Simulation summary

bare Si0.5Ge0.5(100), with buckled dimers (p(2×2)) versus amorphous SiO2 with 4.1 OH per nm², initial uptake of (tert-butyl)phosphine with no inhibitor, precursor at 10 Pa
functional: transition-state theory on HSE06-D3(BJ)//r2SCAN+rVV10 (no better than guessing on published processes)
remark: r2SCAN+rVV10 missed its lab check on sticking probabilities; first steps on ideal surfaces, not a film's selectivity; one patch of a glass that a learned potential made; the limits are for a further step that takes 1 s or no time; the slab has a lower form; this approach missed its lab check on selectivity; uptake on SiO2 may be too low; uptake on bare SiGe may be too low
lower bound on log10 S at 400 °C (S being the uptake rate on bare SiGe divided by that on SiO2): 15.7
lower bound on log10 S at 500 °C (S being the uptake rate on bare SiGe divided by that on SiO2): 12.1
lower bound on log10 S at 600 °C (S being the uptake rate on bare SiGe divided by that on SiO2): 9.3
upper bound on log10 of the uptake rate ratio of bare SiGe to SiO2 at 400 °C: 20.4
upper bound on log10 of the uptake rate ratio of bare SiGe to SiO2 at 500 °C: 18.4
upper bound on log10 of the uptake rate ratio of bare SiGe to SiO2 at 600 °C: 16.8